First-principles data

Gd2NH3 in Pn-3m by r2SCAN meta-GGA => formation energy per atom -0.91 eV/atom
Ni₃Ir in Pm3̄m by r2SCAN meta-GGA => formation energy per atom 0.04 eV/atom